DFT results

Calculations on monoclinic NbP2 (niobium diphosphide) [C2/m] (+1.2% [010] uniaxial strain) with HISS+SOC yield a theoretical E_g of 0.0 eV.